First-principles data

Hf3ZrC2S2 (space group P3m1, No. 156), substitutional Sn on the Zr site (SnZr), sublattice concentration 1/4
functional: r2SCAN
a: 3.392 angstrom
unit-cell parameter c: 12.23 angstrom
avg. dopant–NN distance (3 neighbors): 2.374 angstrom
volume change per atom: 1.836 %

antifluorite lithium oxide, substitutional Se on the Li site (SeLi), sublattice concentration 1/16
functional: HSE06
substitution energy E_sub: 5.6 eV

HfFe6Ga6 (space group Immm), neutral Ga vacancy (site 1 of 3), 26-atom cell
functional: PBEsol
electronic DOS in a window of about ±0.4 eV centered on the Fermi energy: 0.592 states/eV per atom
spin polarisation of the electronic states near the Fermi level: -25.95 %
total spin magnetic moment of the cell: 20.45 μ_B
max. atomic spin moment ms: 1.894 μ_B

ScTa2Ga4 (101) (space group I4/mmm, No. 139), 8.4 Å thick
functional: r2SCAN
γ_surf: 1.7 J m-2